Calculated properties

[PET-OMat-S (machine-learned potential)] orthorhombic FePtIrTi in Pmmm: B0 = 140 GPa
[DFT-PBEsol] rhombohedral HgCd3S2Te2 in R3m: B0 = 48 GPa
[DFT-PBEsol] orthorhombic Mo3Ta2Nb in Amm2: B0 = 239 GPa
[HISS] orthorhombic TaMo2TiSi4 in Pmm2: B0 = 206 GPa
[DFT-HSE06] hexagonal AuSrSb in P-6m2: B0 = 52 GPa
[r²SCAN+rVV10] monoclinic AlInS2 in Cm: B0 = 28 GPa
[PET-OMAD-S (machine-learned potential)] tetragonal SnHgAg2Te4 in I-42m: B0 = 41 GPa
[DFT-PBEsol] rhombohedral LaLuN2 in R-3m: B0 = 151 GPa